First-principles data

* ordered GaP0.875Sb0.125 (Cm): PET-OMat-S (machine-learned potential) formation energy -0.35 eV per atom
* ordered Sn0.5Si0.5O2 (P-6m2), cell parameters taken from TiSiO4: DFT-PBE (remark: doubtful) hole mass (harmonic mean over directions) 5.585 m_e
* CrTiCN (P4/mmm), -2% uniaxial strain along [100]: DFT (LDA) (remark: not the ground state) density of states within about 0.2 eV of the Fermi level 0.843 states/eV per atom, mean Fermi velocity 3.001 10⁵ m/s, spin polarisation near the Fermi level 40.53 %, largest spin moment on one atom 1.252 μB, energy relative to the unstrained cell 4.443 meV/atom, uniaxial stress, positive in tension -7.665 GPa
* Si4Ge3C (P-43m): DFT-r2SCAN lattice constant a 5.243 Å, density 3.944 g/cm³, mean distance to the nearest neighbour 2.152 Å, shortest distance from C to its first shell of neighbours 2.025 Å, longest distance from C to its first shell of neighbours 2.025 Å